Simulation summary

Compound & Space group & Case & experiment & Theory & Remark & Result \\
\hline
Sc$_{3}$YN & No. 221 & - & - & PBE & - & min. optical phonon freq. at Γ (imag. as negative) 161.3 cm^-1 \\
15R-SiC & - & - & - & PBEsol & - & DOS near E$_{F}$ (about ±0.2 eV) 0.127 states/eV per atom \\
NaMn$_{3}$O$_{2}$F$_{6}$ & No. 14 & - & - & PBE+U & - & cell volume per atom 12.4 Å³ per atom \\
Pb$_{3}$Zr$_{2}$SnO$_{9}$ & No. 38 & - & - & PBE & - & cell volume per atom 14.8 Å³ per atom \\
W$_{2}$Mo$_{2}$S$_{5}$Se$_{3}$ & - & freestanding sheet, uniaxially strained in-plane by +3.6%, normal to a shortest lattice vector, remaining dimensions unchanged & - & HSE06@PBE & doubtful & ionization potential (IP) 5.41 eV \\
BeZnSeTe & No. 25 & - & - & PBE+D3(BJ) & without LO-TO splitting & highest phonon wavenumber at q = 0 (without LO–TO splitting) 416 cm^-1 \\
InGaAlP$_{3}$ & No. 156 & - & - & PBEsol & - & B$_{0}$ 78 GPa \\
K4PbI6 & Pbam & +3% uniaxial strain along [001] & - & LDA & - & calculated minimum direct energy gap 2.938 eV \\
BaCaZr$_{2}$O$_{6}$ & No. 38 & - & - & PBEsol & - & cell volume per atom 14.4 Å³ per atom \\
anatase-type ZrO$_{2}$ & - & - & ZrO2 (monoclinic, P21/c): formation enthalpy -261.5 kcal/mol (298 K) & SevenNet-l3i5 (machine-learned potential) & - & heat of formation -3.33 eV/atom \\
Ti$_{3}$W$_{2}$Cu$_{5}$ & No. 156 & external pressure of 10 GPa & - & SCAN & doubtful: the average over energy may be far from the value at the Fermi level itself, and can even change the other way & DOS near E$_{F}$ (about ±0.2 eV) 0.861 states/eV per atom \\
Ga$_{2}$AlN$_{3}$ & No. 156 & - & - & r²SCAN & - & cell volume per atom 11.1 Å³ per atom \\
BAlN2 & P3m1 & - & - & rSCAN & - & relative total energy (Cm phase taken as zero) 36.75 meV per atom \\
HfTi$_{5}$N$_{6}$ & No. 162 & - & - & PBE & - & calculated band gap 0.00 eV \\
stannite-type Cu$_{2}$CdSiTe$_{4}$ & - & +2.4% [110] uniaxial strain & unstrained Cu2CdSiTe4 (stannite, I-42m): density 5.86 g/cm³ (300 K, X-ray); unstrained Cu2CdSiTe4 (tetragonal, I-42m): a = 6.073 Å & PBEsol & - & lattice parameter a 6.176 angstrom; c lattice constant 11.62 angstrom; theoretical density 5.831 g/cm³; avg. NN distance r$_{NN}$ 2.589 angstrom; shortest Si–neighbor distance in the first coordination shell 2.557 angstrom; longest Si–X distance (X = first-shell neighbor) 2.565 angstrom \\
HfTe$_{2}$ & No. 164 & - & - & PBE+D3(BJ) & - & ρλ product along [001] 77.35 10⁻¹⁶ Ω m² \\